Calculated properties

Within r2SCAN, an H atom (neighbours Ga at 1.68 Å (which has 3 O), Ga at 1.97 Å (4 O); nearest O at 2.64 and 2.72 Å) at an O vacancy holding two H (charge +2; as one H on metal and a hydroxyl; the missing O was bonded to 3 Ga; nearest metals Ga at 2.0 Å, Ga at 2.1 Å, Ga at 2.3 Å, Ga at 2.8 Å and Ga at 3.1 Å) in amorphous In-Ga oxide (In:Ga = 1:2) (remark: such values missed their lab check, which had only other elements; a learned potential made the glass) is found to have a quadrupole coupling C_Q of ²H of 0.060 MHz and a field-gradient asymmetry η of 0.18.
An H atom (neighbours Zn at 1.71 Å (which has 3 O), Ga at 1.74 Å (4 O); nearest O at 2.51 and 2.58 Å) at interstitial H (charge -1; as H on metal; nearest metals Zn at 1.7 Å, Ga at 1.7 Å, Zn at 2.6 Å, Ga at 3.2 Å and In at 3.3 Å) in amorphous In-Ga-Zn-O (In:Ga:Zn = 1:1:2) was studied in HSE06 on r2SCAN geometries (remark: such values missed their lab check, which had only other elements; a learned potential made the glass; usually not the lowest form at this charge; includes a lasting rearrangement of the glass), where its quadrupole coupling C_Q of ²H equals 0.048 MHz and its field-gradient asymmetry η equals 0.77.
Within r2SCAN, an H atom (neighbours Ga at 1.56 Å (which has 3 O); nearest O at 2.58 and 2.75 Å) at interstitial H (charge -1; as H on metal; nearest metals Ga at 1.6 Å, Ga at 2.7 Å, Zn at 3.0 Å, Zn at 3.0 Å and Ga at 3.1 Å) in amorphous Ga-Zn oxide (Ga:Zn = 2:1) (remark: such values missed their lab check, which had only other elements; a learned potential made the glass; usually not the lowest form at this charge) is found to have a quadrupole coupling C_Q of ²H of 0.078 MHz and a field-gradient asymmetry η of 0.05.
An H atom (neighbours Ga at 1.65 Å (which has 3 O), Zn at 1.83 Å (3 O); nearest O at 2.57 and 2.65 Å) at an O vacancy holding two H (charge +2; as one H on metal and a hydroxyl; the missing O was bonded to 2 In, 1 Ga and 1 Zn; nearest metals Zn at 1.8 Å, Ga at 1.9 Å, In at 2.8 Å, In at 2.8 Å and In at 3.2 Å) in amorphous In-Ga-Zn-O (In:Ga:Zn = 3:2:1) was studied in HSE06 on r2SCAN geometries (remark: such values missed their lab check, which had only other elements; a learned potential made the glass), where its quadrupole coupling C_Q of ²H equals 0.079 MHz and its field-gradient asymmetry η equals 0.11.